Simulation summary

crystal & symmetry & case & functional & result \\
\hline
CaLaAu2Pb2 & P-3m1 & - & HSE06 hybrid DFT & V/N 26.3 Å^3/atom \\
magnesium zinc arsenide (Mg$_{2}$ZnAs$_{2}$) & Ibam, #72 & ε_[001] = -1.5%, uniaxial & PET-OMAD-S (machine-learned potential) & V/N 19.4 Å^3/atom \\
GaAl$_{3}$SbAs$_{3}$ & P3m1, #156 & - & HSE06 hybrid DFT & calculated minimum vertical band gap 0.722 eV \\
Rb$_{3}$Cs$_{3}$Cd$_{6}$AsP$_{5}$ & P31m, #157 & - & HSE06 hybrid DFT & V/N 32.1 Å^3/atom \\
CuGa$_{3}$ intermetallic & Cmmm, #65 & - & DFT (PBEsol) & average DOS within approximately ±0.2 eV of the Fermi level 0.366 states/eV per atom; Fermi-surface average of v$_{F}$ 11.47 10⁵ m/s \\
HfTiAsB & P6$_{3}$mc, #186 & at the lattice parameters of HfTiAsP & DFT (PBEsol) & c$_{33}$ 198.1 GPa; c$_{44}$ 95.93 GPa; isotropic Poisson ratio (VRH) 0.206; longitudinal sound velocity v$_{l}$ (polycrystalline) 4.941 km s⁻¹; shear sound speed (polycrystalline) 3.007 km s⁻¹; Θ$_{D}$ (elastic) 384.5 K \\
Mg$_{2}$GeSiN$_{4}$ & I$\bar{4}$, #82 & - & DFT (PBEsol) & electron band mass 0.35 mₑ \\
nickel tin antimonide (Ni$_{5}$SnSb) & P4/mmm, #123 & - & SevenNet-0 (machine-learned potential) & V/N 14.3 Å^3/atom \\